Task: estimate the r2SCAN meta-GGA result for orthorhombic Ca2ScZn3 (Cmmm).
Answer: bulk modulus 48 GPa